{"formula": "cubic Ca4RhZn", "sg": "#216", "xc": "r2SCAN", "K_0 [GPa]": 33}
{"formula": "monoclinic NaSn2Te3", "sg": "#12", "xc": "r2SCAN+rVV10", "K_0 [GPa]": 40}
{"formula": "LiBC", "sg": "P63/mmc", "xc": "r2SCAN+rVV10", "K_0 [GPa]": 160}
{"formula": "orthorhombic Mg2HfIn3", "sg": "#65", "xc": "r2SCAN+rVV10", "K_0 [GPa]": 73}